cubic Y2O3 (space group Ia-3), N–Ge complex (N_O–Ge_Y), charge -2, on the Y site with 6 O at 2.28 Å, atom: N with 1 Ge at 1.86 Å and 3 Y at 2.28 to 2.36 Å, part of the defect by r²SCAN -> ground-state partial charge on nitrogen from Bader analysis -1.81 e
bare Cu(100) surface, N atom (bonded to N and O, and to Cu of the surface) of intact adsorbed N2O, surface coverage 0.99 nm⁻² by r2SCAN on r2SCAN+rVV10 geometries (remark: at best metastable, as a reacted form is lower) -> initial-state Bader charge of N (no core hole) 0.05 e, net Bader charge of the core-ionized nitrogen atom, core-hole charge included -0.35 e, change in adsorbate Bader electron population from the ground state to the core-hole state (overestimates electron transfer) 0.93
bare, unpassivated (100) TiN, surface N atom (bonded to 5 Ti, and to Si of the adsorbate; 0.2 Å above the adsorbate-free surface's top heavy atom) beside the adsorbed product of the step SiH2(NHtBu)2 → SiH2(NHtBu)* + NHtBu*, surface coverage 0.86 nm⁻² by r2SCAN on r2SCAN+rVV10 geometries (remark: the program warned about the relaxation's electronic state; the product may have lower forms) -> initial-state Bader charge of N (no core hole) -2.11 e, net Bader charge of the core-ionized nitrogen atom, core-hole charge included -1.68 e
clean β-Si3N4(0001) slab, N atom (bonded to 2 C and Si, and to Si of the surface; one of 2 alike) of intact adsorbed SiH(NMe2)3, surface coverage 0.67 nm⁻² by r2SCAN on r2SCAN+rVV10 geometries (remark: the surface is metastable, as it has a lower form; at best metastable, as a reacted form is lower) -> initial-state Bader charge of N (no core hole) -1.61 e, net Bader charge of the core-ionized nitrogen atom, core-hole charge included -1.39 e, change in adsorbate Bader electron population from the ground state to the core-hole state (overestimates electron transfer) 0.19, full span of initial-state N 1s XPS shifts within the set of like atoms (highest − lowest) 0.09 eV
bare bixbyite In2O3(111), N atom (bonded to 2 C and Hf, and to In of the surface; one of 2 alike) of intact adsorbed Hf(NMe2)4, coverage 0.56 per nm² by r2SCAN on r2SCAN+rVV10 geometries -> initial-state Bader charge of N (no core hole) -1.27 e, net Bader charge of the core-ionized nitrogen atom, core-hole charge included -1.21 e, change in adsorbate Bader electron population from the ground state to the core-hole state (overestimates electron transfer) 0.23, full span of initial-state N 1s XPS shifts within the set of like atoms (highest − lowest) 0.07 eV
bare Al(111) surface, N atom (bonded to 2 C and Sn; one of 2 alike) of intact adsorbed Sn(NMe2)4, surface coverage 0.91 nm⁻² by r2SCAN on r2SCAN+rVV10 geometries (remark: partly dissociated, with a bond stretched by over 18%; at best metastable, as a reacted form is lower; a charge-transfer final state, so the main line may lie higher) -> net Bader charge of the core-ionized nitrogen atom, core-hole charge included -1.19 e, change in adsorbate Bader electron population from the ground state to the core-hole state (overestimates electron transfer) 0.62
hydroxylated anatase TiO2(001) surface (4.7 terminal OH/nm²), N atom (in C11H24N3Zr; bonded to H, 2 C and Zr) of reacted ZrCp(NMe2)3 (turned into C11H24N3Zr (with H from the slab, on O)), surface coverage 0.78 nm⁻² by r2SCAN on r2SCAN+rVV10 geometries (remark: the real surface's full reconstruction is left out; other products may be lower) -> initial-state Bader charge of N (no core hole) -1.19 e, net Bader charge of the core-ionized nitrogen atom, core-hole charge included -1.20 e, change in adsorbate Bader electron population from the ground state to the core-hole state (overestimates electron transfer) 0.07
unpassivated germanium (100) in the p(2×2) tilted-dimer structure, N atom (bonded to 3 Si, and to Ge of the surface) of intact adsorbed trisilylamine, surface coverage 0.78 nm⁻² by r2SCAN on r2SCAN+rVV10 geometries (remark: at best metastable, as a reacted form is lower) -> initial-state Bader charge of N (no core hole) -2.23 e, net Bader charge of the core-ionized nitrogen atom, core-hole charge included -1.74 e, change in adsorbate Bader electron population from the ground state to the core-hole state (overestimates electron transfer) 0.32